DFT results

| Formula | Symmetry | Theory | Result |
|---|---|---|---|
| Rh2MoIn | P4/mmm, no. 123 | DFT (r2SCAN) | ρλ along the worst axis 11.2 ×10⁻¹⁶ Ω m² |
| Na2Ca3I8 | C2/m | r2SCAN+rVV10 shifted to the HSE06 gap | photon energy hν at the 1 per micron onset of direct absorption 5.10 eV; calculated energy difference ΔE (absorption onset minus band gap) 0.22 eV; photon energy hν at the 10 per micron onset of direct absorption 5.41 eV; direct absorption coefficient at 589 nm 0.00 per μm; ideal solar cell efficiency for a 0.5 μm thick absorber with direct absorption only 0.0 % |
| NaLi3CrSbO6 | C2 | r2SCAN+U shifted to the HSE06 gap | n(589 nm, E ⊥ ab) 1.82; real part of the refractive index at 589 nm with the electric field 10° off the a axis 1.90; index of refraction at 589 nm for light polarized almost perpendicular to the ac-plane 1.90 |
| VCrB4 | I-4m2 | DFT (r2SCAN) | electric field gradient V_zz at V -1.31 ×10²¹ V/m²; V quadrupolar asymmetry parameter η_Q 0.00; magnitude of the V quadrupole coupling constant 1.64 MHz; max. NQR freq. (V) 0.352 MHz; electric field gradient V_zz at Cr -0.42 ×10²¹ V/m²; Cr quadrupolar asymmetry parameter η_Q 0.35 |